Calculated properties

According to optB86b-vdW on r2SCAN geometries, a Ni-on-Si substitution (Ni(Si)) in orthorhombic TiSi2 (No. 70) (Δμi ≤ 0 and vacancy E_f ≥ 0 as the only bounds on the rich limits, no limits from other compounds) (remark: not checked against measurements) has a Ni impurity formation energy in the Ti-rich limit, referenced to bulk Ni of 0.27 eV and a Ni impurity formation energy in the Si-rich limit, referenced to bulk Ni of 1.09 eV.

At the r2SCAN on r2SCAN+rVV10 geometries level, one Ne atom in phosphosilicate glass (PSG) with P:Si = 1:8 (Si32P4O74 model) (energetically preferred site in one glass model, centered 2.96 Å from the nearest atom of the unperturbed network, closest approach Ne–O at 2.97 Å) (remark: not checked against measurements; the glass is a bond-switching model) shows an E_sol (vs. free gas, < 0 if bound) of -0.06 eV.

According to RPBE on r2SCAN geometries, an extra Bi atom in amorphous W2N (relaxed from the largest voids, mean over sites) (remark: not checked against measurements; a learned potential made the glass) has an insertion energy relative to bulk Bi of 2.11 eV.

According to r2SCAN+rVV10 on r2SCAN geometries, interstitial Ag in amorphous Na2Si2O5 (charge q = -1, EF − E_VBM = Eg/2, mean of the per-cell minimum-energy sites) (remark: not checked against measurements; a learned potential made the glass) has an insertion energy relative to bulk Ag of 3.65 eV and an E_sol (ref. free Ag atom) of 0.48 eV.

At the RPBE on r2SCAN geometries level, Ta on Al's site in Al3Sc (Pm-3m) (remark: not checked against measurements) shows a solution energy of Ta relative to bulk Ta and bulk Al of 1.13 eV.

According to r2SCAN+rVV10, one CH4 molecule in organosilicate glass (SiCOH) with two methyl groups to three Si (modelled as Si27C18O45H54) (at one cell's lowest site, centred 1.04 Å from the nearest atom of the undisturbed glass, closest contact H to H 2.46 Å) (remark: not checked against measurements; the glass is a bond-switching model) has an E_sol (vs. free gas, < 0 if bound) of -0.26 eV and a solution-energy zero-point correction ΔE_ZPE of 0.05 eV.

According to r2SCAN+rVV10 on rescaled r2SCAN geometries, hydrogen trapped by the nitrogen vacancy in cubic TiN (No. 225) (H neighboring 6 Ti, incl. N vacancy formation, μ_H from H2(g), μ_N from pure N) (remark: not checked against measurements) has a heat of solution without zero-point correction of 2.80 eV and a zero-point-corrected dissolution energy (zero-point term from r²SCAN) of 2.82 eV.

At the r2SCAN+rVV10 level, one N2 molecule in amorphous Si40O40N18C10H14 cell representing SiOCN with 11 at.% H (energetically preferred site in one glass model, centered 2.97 Å from the nearest atom of the unperturbed network, closest approach N–H at 2.47 Å) (remark: not checked against measurements; the glass is a bond-switching model; for the intact gas, which may also react with the glass) shows an E_sol (vs. free gas, < 0 if bound) of -0.30 eV and a solution-energy zero-point correction ΔE_ZPE of 0.02 eV.

At the r2SCAN on r2SCAN+rVV10 geometries level, one He atom in a-Al3O3N (energetically preferred site in one glass model, centered 2.26 Å from the nearest atom of the unperturbed network, closest approach He–O at 2.33 Å) (remark: not checked against measurements; a learned potential made the glass) shows an E_sol (vs. free gas, < 0 if bound) of 0.53 eV.

At the PBEsol on rescaled r2SCAN geometries level, N at a vacancy trap site in cubic Al (No. 225) (N coordinated by 4 Al, vacancy formation energy included, N referenced to gas-phase N2) (remark: not checked against measurements; a site further from the vacancy may bind it more) shows a heat of solution without zero-point correction of -0.11 eV and a zero-point-corrected dissolution energy (zero-point term from r²SCAN) of -0.07 eV.

According to PBEsol on r2SCAN geometries, an extra Rh atom in amorphous Ti42Si8N50 (relaxed from the largest voids, mean over sites) (remark: not checked against measurements; a learned potential made the glass) has an insertion energy relative to bulk Rh of 0.17 eV.

According to RPBE on rescaled r2SCAN geometries, hydrogen trapped by the aluminum vacancy in trigonal Al3Ni2 (No. 164) (most favorable of the nonequivalent Al sites, H in 1-fold Ni coordination, counting the cost of creating the vacancy, chemical potentials of H from gaseous H2 and of Al from its elemental phase) (remark: not checked against measurements) has a heat of solution without zero-point correction of 2.60 eV and a zero-point-corrected dissolution energy (zero-point term from r²SCAN) of 2.62 eV.

According to r2SCAN+rVV10 on r2SCAN geometries, an extra bismuth atom in fluorosilicate glass (SiOF) with F content of 7% (charge q = +3, EF − E_VBM = Eg/2, mean of the per-cell minimum-energy sites) (remark: not checked against measurements; the glass is a bond-switching model) has an insertion energy relative to bulk Bi of 7.32 eV and an E_sol (ref. free Bi atom) of 4.78 eV.

According to RPBE on r2SCAN geometries, an extra Rh atom in amorphous Ti37Al27C36 (relaxed from the largest voids, mean over sites) (remark: not checked against measurements; a learned potential made the glass) has an insertion energy relative to bulk Rh of -1.31 eV.

According to r2SCAN+rVV10 on rescaled r2SCAN geometries, hydrogen trapped by the titanium vacancy in tetragonal Ti2N (No. 136) (H with 3 Ti and 1 N neighbors, including Ti vacancy formation, chemical potentials from gaseous H2 for H and the pure element for Ti) (remark: not checked against measurements) has a heat of solution without zero-point correction of 3.08 eV and a zero-point-corrected dissolution energy (zero-point term from r²SCAN) of 3.12 eV.

At the r2SCAN+rVV10 on rescaled r2SCAN geometries level, carbon trapped by the nickel vacancy in orthorhombic Ni2Si (No. 62) (the lowest of the inequivalent Ni sites, C next to 3 Ni and 3 Si, including the vacancy's formation, C taken from diamond, removed Ni referred to the pure element) (remark: not checked against measurements) shows a heat of solution without zero-point correction of 3.66 eV.